{"compound": "bare Cu2O(111)", "system": "ordered monolayer of the sulfonic acid C4H10O3S (R-SO3H → RSO3* + H*, R = butyl, H* on a surface anion)", "method": "r2SCAN+rVV10 on rev-vdW-DF2 geometries", "remark": "not checked against measurements; a non-stoichiometric surface may be more stable; a small difference, which magnifies errors; at one density or more, not every molecule is bonded to the surface; at one density or more, protons moved, so the layer isn't quite the equation's product; at one density or more, includes a rearrangement of the surface", "reaction energy per added molecule (on going from 3.23 to 4.84 per nm², negative if favourable) [eV]": -1.0}
{"compound": "clean TiN(100)", "system": "ordered monolayer of the thiol C12H26S (R-SH → RS* + ½ H2, R = dodecyl)", "method": "rev-vdW-DF2", "remark": "not checked against measurements; a small difference, which magnifies errors", "reaction energy per added molecule (on going from 3.20 to 3.74 per nm², negative if favourable) [eV]": -1.8, "reaction energy per added molecule (on going from 3.74 to 4.48 per nm², negative if favourable) [eV]": -2.6}
{"compound": "clean tungsten (110) surface", "system": "inhibitor layer of aniline (bound by aniline → C6H6N* + ½ H2), A = 1.48 nm² per cell", "method": "r2SCAN+rVV10", "remark": "this method missed its lab check on layers' densities and losses", "reaction energy per added molecule (from 0 to 0.7 per nm²) [eV]": -3.02, "reaction energy per added molecule (from 0.7 to 1.3 per nm²) [eV]": -3.02}
{"compound": "clean molybdenum (110) surface", "system": "inhibitor layer of thiophene (bound by thiophene → C4H4S*), A = 1.54 nm² per cell", "method": "rev-vdW-DF2//r2SCAN+rVV10", "remark": "r2SCAN+rVV10 missed its lab check on layers' densities and losses; a denser layer of further products may form", "reaction energy per added molecule (from 2 to 2.6 per nm²) [eV]": -3.89}
{"compound": "clean copper (111) surface", "system": "inhibitor layer of 1-hexyne (bound by BuCCH → C6H9* + ½ H2), A = 1.48 nm² per cell", "method": "RPBE//r2SCAN+rVV10", "remark": "r2SCAN+rVV10 missed its lab check on layers' densities and losses", "reaction energy per added molecule (from 0 to 0.7 per nm²) [eV]": 0.27, "reaction energy per added molecule (from 0.7 to 1.3 per nm²) [eV]": 0.32, "reaction energy per added molecule (from 1.3 to 2 per nm²) [eV]": 0.64, "reaction energy per added molecule (from 2 to 2.7 per nm²) [eV]": 0.21, "reaction energy per added molecule (from 2.7 to 3.4 per nm²) [eV]": 0.57, "reaction energy per added molecule (from 3.4 to 4 per nm²) [eV]": 0.64}
{"compound": "methyl-terminated amorphous SiO2 with residual OH (2.8 Si-CH3 and 1.4 OH per nm²), a model of SiOCH", "system": "inhibitor layer of methoxytrimethylsilane (bound by SiMe3(OMe) + H* → SiC3H9* + CH4O), A = 1.45 nm² per cell", "method": "rev-vdW-DF2//r2SCAN+rVV10", "remark": "r2SCAN+rVV10 missed its lab check on layers' densities and losses; another form might fill its gaps; one patch of a glass that a learned potential made; the slab may have a lower form; this layer may not form", "reaction energy per added molecule (from 0 to 0.7 per nm²) [eV]": -0.43, "reaction energy per added molecule (from 0.7 to 1.4 per nm²) [eV]": 0.83}
{"compound": "amorphous HfO2 with 6.7 F per nm²", "system": "inhibitor layer of aniline (bound by aniline → aniline*), 1.19 nm² cell", "method": "HSE06-D3(BJ)//r2SCAN+rVV10", "remark": "r2SCAN+rVV10 missed its lab check on layers' densities and losses; one patch of a glass that a learned potential made; the slab has a lower form", "reaction energy per added molecule (from 0 to 0.8 per nm²) [eV]": -1.63, "reaction energy per added molecule (from 0.8 to 1.7 per nm²) [eV]": -1.68, "reaction energy per added molecule (from 1.7 to 2.5 per nm²) [eV]": -1.54, "reaction energy per added molecule (from 2.5 to 3.3 per nm²) [eV]": -1.13, "reaction energy per added molecule (from 3.3 to 4.2 per nm²) [eV]": -0.45}
{"compound": "β-Si3N4(0001) with surface group densities of 6.0 nm⁻² (OH) and 6.0 nm⁻² (NH)", "system": "inhibitor layer of (dimethylamino)trimethylsilane (bound by SiMe3(NMe2) + H* → SiC3H9* + C2H7N), A = 1.50 nm² per cell", "method": "rev-vdW-DF2//r2SCAN+rVV10", "remark": "r2SCAN+rVV10 missed its lab check on layers' densities and losses; the slab has a lower form", "reaction energy per added molecule (from 0 to 0.7 per nm²) [eV]": -0.94, "reaction energy per added molecule (from 0.7 to 1.3 per nm²) [eV]": -0.97, "reaction energy per added molecule (from 1.3 to 2 per nm²) [eV]": -0.99, "reaction energy per added molecule (from 2 to 2.7 per nm²) [eV]": 0.10}
{"compound": "bare (0001)-oriented α-Al2O3 substrate", "system": "ordered monolayer of the carboxylic acid C12H22O2 (R-COOH → RCOO* + H*, R = undec-10-enyl, H* on a surface anion)", "method": "optB88-vdW on rev-vdW-DF2 geometries", "remark": "not checked against measurements; a small difference, which magnifies errors", "reaction energy per added molecule (on going from 2.56 to 3.41 per nm², negative if favourable) [eV]": -3.9, "reaction energy per added molecule (on going from 3.41 to 5.11 per nm², negative if favourable) [eV]": -3.2}
{"compound": "clean ruthenium (0001) surface", "system": "inhibitor layer of ethanethiol (bound by EtSH → C2H5S* + ½ H2), A = 1.57 nm² per cell", "method": "rev-vdW-DF2//r2SCAN+rVV10", "remark": "r2SCAN+rVV10 missed its lab check on layers' densities and losses", "reaction energy per added molecule (from 4.4 to 5.1 per nm²) [eV]": -1.58, "reaction energy per added molecule (from 5.1 to 5.7 per nm²) [eV]": -1.34, "reaction energy per added molecule (from 5.7 to 6.3 per nm²) [eV]": -0.95, "reaction energy per added molecule (from 6.3 to 7 per nm²) [eV]": -0.23}